Calculated properties

Q: What does PBEsol ΔSCF on r2SCAN+rVV10 geometries give for a surface Hf atom (bonded to 5 O and F, and to Cl of the adsorbate; 3.4 Å below the adsorbate-free surface's top heavy atom) beside reacted Si2Cl6 (split into Cl5FSi2 (with F from the slab, on Hf) and Cl (on Hf)) on amorphous HfO2 with 6.7 F per nm² (coverage 0.84 per nm²) (remark: its lab check passed, but had no case like this; one small patch, and a learned potential made the glass; the surface is metastable, as it has a lower form; other products may be lower; less sure for a transition metal in a compound)?
A: The ΔBE(Hf 4f7/2) vs. the substrate peak is 0.64 eV.